Computed values

At the rev-vdW-DF2//r2SCAN+rVV10 level, the etch step (*Si)2(*SiF)Si• + Cl2(g) → (*Si)2(*SiF)SiCl + Cl(g) (the dangling bond taking Cl from Cl2) on Si(100)-(2×1):F with one F on each dimer atom (surface unit cell of 1.18 nm²) (remark: not checked against measurements; without the halogen atom's spin-orbit coupling) shows an adsorption energy before reaction (negative if bound) of -0.28 eV.

At the RPBE//r2SCAN+rVV10 level, the reaction O-H* + Mn(EtCp)2 → O-Mn(EtCp)* + EtCpH (first ligand exchange) on α-cristobalite SiO2(101) surface with a single-silanol density of 4.9 nm⁻² (surface cell area 1.63 nm²) (remark: not checked against measurements; the gas's spin state is unsure) shows an adsorption energy before reaction (negative if bound) of -0.52 eV, a reaction energy (from the separated reactants to the separated products) of -0.12 eV, a reaction energy (from the separated reactants to the separated products, at the best site found) of -0.30 eV and a reaction energy (from the separated reactants to the adsorbed products, before desorption) of 0.18 eV.